DFT results

According to PET-MAD-S 1.6 (machine-learned potential), a neutral W monovacancy in WRh3 (space group P63/mmc) (+1% biaxial (0001) strain, 24-atom supercell, Rh-rich conditions) has an E_form of 1.74 eV.
At the r2SCAN meta-GGA level, Cd2Bi2S4IBr (space group Cm) shows an orientationally averaged effective hole mass (harmonic average) of 1.380 m₀ and a ΔE_mix vs. C2/m CdBiS2Br and C2/m CdBiS2I of -0.883 meV per atom.
At the DFT (PBEsol) level, RuNiAl2(110) surface (space group P4/mmm) (6.3 Å slab) shows an E_surf of 2.19 J/m^2.
According to DFT-LDA, YSe (yttrium monoselenide) (space group I4/mmm) (-2.4% biaxial strain in the (001) plane) has a mean density of states in a window of roughly ±0.4 eV centred on E_F of 0.466 states/eV per atom.
At the DFT (PBEsol) level, a sheet of ordered Ta0.5Nb0.5MoS4 shows a mean density of states in a window of roughly ±0.4 eV centred on E_F of 0.441 states/eV per atom.
At the DFT (PBE) level, Cd3CoSe3S (space group Amm2) shows an average distance between Se and its 4 nearest neighbours of 2.620 angstrom.
At the PBE0 level, a neutral Ge monovacancy (site 7 of 8) in Ge2Si (space group P3m1) (48 atoms per supercell) (remark: doubtful: the moment doesn't fit the electron count, so bands are partly filled on this k-mesh) shows a calculated E_LUMO − E_HOMO of 0.000 eV, a net spin magnetic moment per cell of 1 μB and a largest atomic spin magnetic moment of 0.181 μB.
According to DFT (PBEsol), ordered TaW0.5Mo0.5 (space group C2/m) has an a of 5.599 angstrom, a lattice parameter b of 8.949 angstrom, a c of 2.798 angstrom and an angle between the a and c axes of the conventional cell of 110.2 deg.